{"formula": "bare Cu(100)", "case": "ordered monolayer of the thiol C6H6S (R-SH → RS* + ½ H2, R = phenyl), 3.94 molecules per nm², 2 per cell", "xc": "rev-vdW-DF2", "remark": "this kind of calculation missed its lab check; without the metal adatoms that real thiolates bind; such tilts were far too large", "mean tilt of the tails from the surface normal [degrees]": 11}
{"formula": "(2×1)-reconstructed Si(100) surface with each dimer atom capped by a single H", "case": "ordered monolayer of the alkene C10H20 (Si-H* + R-CH=CH2 → Si-CH2CH2R*, R = octyl), molecular coverage 3.38 nm⁻², 2 per periodic cell", "xc": "rev-vdW-DF2", "remark": "this kind of calculation missed its lab check; such tilts were far too large", "mean tilt of the tails from the surface normal [degrees]": 57}
{"formula": "bare TiN(100)", "case": "ordered monolayer of the carboxylic acid C9H18O2 (R-COOH → RCOO* + ½ H2, R = octyl), 4.48 molecules per nm², 2 per cell", "xc": "rev-vdW-DF2", "remark": "this kind of calculation missed its lab check; such tilts were far too large", "mean tilt of the tails from the surface normal [degrees]": 37}
{"formula": "α-quartz SiO2(0001) with a surface concentration of geminal silanols of 9.7 × 10¹⁴ cm⁻²", "case": "ordered monolayer of the aminosilane C22H49NSi (O-H* + R-SiMe2(NMe2) → O-SiMe2R* + HNMe2, R = octadecyl), molecular coverage 3.25 nm⁻², 2 per periodic cell", "xc": "rev-vdW-DF2", "remark": "this kind of calculation missed its lab check; such tilts were far too large", "mean tilt of the tails from the surface normal [degrees]": 54}
{"formula": "bare wurtzite ZnO(10-10)", "case": "ordered monolayer of the thiol C8H18S (R-SH → RS* + H*, R = octyl, H* on a surface anion), molecular coverage 4.47 nm⁻², 3 per periodic cell", "xc": "rev-vdW-DF2", "remark": "this kind of calculation missed its lab check; such tilts were far too large", "mean tilt of the tails from the surface normal [degrees]": 35}
{"formula": "clean anatase TiO2(101) surface", "case": "ordered monolayer of the carboxylic acid C12H24O2 (R-COOH → RCOO* + H*, R = undecyl, H* on a surface anion), molecular coverage 3.45 nm⁻², 2 per periodic cell", "xc": "rev-vdW-DF2", "remark": "this kind of calculation missed its lab check; such tilts were far too large", "mean tilt of the tails from the surface normal [degrees]": 52.5}
{"formula": "clean Mo(110)", "case": "ordered monolayer of the amine C6H7N (R-NH2 → RNH2*, R = phenyl), molecular coverage 4.77 nm⁻², 2 per periodic cell", "xc": "rev-vdW-DF2", "remark": "this kind of calculation missed its lab check; such tilts were far too large", "mean tilt of the tails from the surface normal [degrees]": 34}
{"formula": "clean W(110)", "case": "ordered monolayer of the phosphonic acid C4H11O3P (R-PO(OH)2 → RPO3* + H2, R = butyl), molecular coverage 4.04 nm⁻², 2 per periodic cell", "xc": "rev-vdW-DF2", "remark": "this kind of calculation missed its lab check; such tilts were far too large", "mean tilt of the tails from the surface normal [degrees]": 39.5}